With HSEsol, we obtain for Ba3(BO3)As in P63/mmc a formation energy from the elements of -2.5 eV atom⁻¹.

With r2SCAN+rVV10, we obtain for ZnZr6N4 in Cmcm a formation energy from the elements of -1.6 eV atom⁻¹.

With r²SCAN, we obtain for CaRh6Si3Sb in P-6m2 a formation energy from the elements of -0.8 eV atom⁻¹.

With r²SCAN, we obtain for MgZn3Te4 in I-42m a formation energy from the elements of -0.7 eV atom⁻¹.

Calculations on Ti4NbIn3 in P4/mmm with r²SCAN yield a formation energy from the elements of -0.2 eV atom⁻¹.

Calculations on LiTaO2 in P63/mmc with r²SCAN yield a formation energy from the elements of -2.6 eV atom⁻¹.

Calculations on LaYTi2O6 in Pmc21 with r2SCAN+U yield a formation energy from the elements of -3.6 eV atom⁻¹.

Calculations on Tc3Al2Si4 in C2 with r²SCAN yield a formation energy from the elements of -0.5 eV atom⁻¹.

With r²SCAN, we obtain for In2Se2S in R3m a formation energy from the elements of -0.7 eV atom⁻¹.

Calculations on ZrTiN in Pmmn with revTPSS yield a formation energy from the elements of -1.3 eV atom⁻¹.

Calculations on CaLu2O4 in Pnma with r²SCAN yield a formation energy from the elements of -3.6 eV atom⁻¹.

Calculations on Ba2La2O5 in Pnma with r2SCAN+rVV10 yield a formation energy from the elements of -3.3 eV atom⁻¹.